First-principles data

Crystal  Space group  Theory  Result
Al1 Hf4 Si1  I422  DFT (r2SCAN)  magnitude of C_Q(Al) 10.0 MHz; maximum aluminum nuclear quadrupole resonance (NQR) frequency 3.00 MHz; zz component of the Si electric-field-gradient tensor in its principal axis system 1.88 ×10²¹ V/m²; EFG asymmetry parameter η at the Si site 0.00
Ge2 La1 Mg1 Ni1  P4/nmm  DFT (r2SCAN)  magnitude of C_Q(Mg) 3.11 MHz; maximum magnesium nuclear quadrupole resonance (NQR) frequency 0.933 MHz; zz component of the Ni electric-field-gradient tensor in its principal axis system -2.06 ×10²¹ V/m²; EFG asymmetry parameter η at the Ni site 0.00; magnitude of C_Q(Ni) 8.06 MHz; maximum nickel nuclear quadrupole resonance (NQR) frequency 4.03 MHz
At1 Bi1 Mg1 O6  P312  DFT (r2SCAN)  magnitude of C_Q(O) 9.01 MHz; maximum oxygen nuclear quadrupole resonance (NQR) frequency 2.62 MHz
Th2 Zn1  I4/mcm  DFT (r2SCAN)  magnitude of C_Q(Zn) 7.07 MHz; maximum zinc nuclear quadrupole resonance (NQR) frequency 2.12 MHz